Formula  Space group  Theory  Longitudinal wave velocity of the polycrystalline aggregate [km/s]  Aggregate shear-wave velocity V_S [km/s]  Debye temperature derived from elastic moduli [K]
HfRuIrAl  F4̄3m, No. 216  GGA-PBEsol  5.356  2.987  400.6
YRhCuZn  F4̄3m, No. 216  SevenNet-0 (machine-learned potential)  3.787  1.123  148.4
Au₃AlRh₂S₆  C2/m, No. 12  GGA-PBEsol  4.499  2.129  269.3
MgLaY  Cmcm  GGA-PBEsol  3.688  2.091  223.6
TiFeTe  F-43m  PET-OMAD-S (machine-learned potential)  5.965  2.732  360.1
BaSe₃  P4/mbm, No. 127  rev-vdW-DF2  3.797  2.196  239.6
MgTiAuPd  F4̄3m, No. 216  PET-MAD-S 1.6 (machine-learned potential)  3.955  1.887  248.5
LiCuTe  F4̄3m, No. 216  PET-OMat-S (machine-learned potential)  3.656  1.885  230.4